Computed values

We ran r2SCAN+rVV10 on Cu2TeSe2 (C2) and found that its ΔHf is -0.08 eV/atom. We ran DFT-PBEsol on CeB4 (#127) and found that its ΔHf is -0.63 eV/atom. When Pa2GeO6 (#2) is calculated with DFT-r2SCAN, the ΔHf is -3.21 eV/atom. We ran r2SCAN+U on double perovskite WCoBa2O6 and found that its ΔHf is -2.63 eV/atom. We ran DFT-r2SCAN on AuCaC3 (#164) and found that its ΔHf is -0.28 eV/atom. We ran DFT-r2SCAN on Co2Fe3Mn3Zr4 (#38) and found that its ΔHf is -0.20 eV/atom. We ran DFT-r2SCAN on Al2Si6C7O (#26) and found that its ΔHf is -0.56 eV/atom. Experimentally, NiSeO3 (phase not stated) has a formation enthalpy of -135.6 kcal/mol (298 K). When NiSeO3 (#62) is calculated with r2SCAN+U+rVV10, the ΔHf is -1.07 eV/atom. When Ti6ZrSr8TeO24 (#1) is calculated with r2SCANh, the ΔHf is -3.27 eV/atom. We ran r2SCAN+rVV10 on Sr3In4Se5 (P-3m1) and found that its ΔHf is -1.36 eV/atom. We ran r2SCAN+rVV10 on Pd3Ni2Te5Se5 (#8) and found that its ΔHf is -0.31 eV/atom. When LuH (Fm-3m) is calculated with DFT-r2SCAN, the ΔHf is -0.30 eV/atom. When ZrSrBa2H2O4 (#14) is calculated with DFT-r2SCAN, the ΔHf is -2.52 eV/atom. When TcW7Ba15TlO40 (#8) is calculated with DFT-HSE06, the ΔHf is -2.59 eV/atom. When Pd12Sr2P7 (#147) is calculated with DFT-r2SCAN, the ΔHf is -0.68 eV/atom. When In2CuLiS4 (#82) is calculated with DFT-r2SCAN, the ΔHf is -0.89 eV/atom.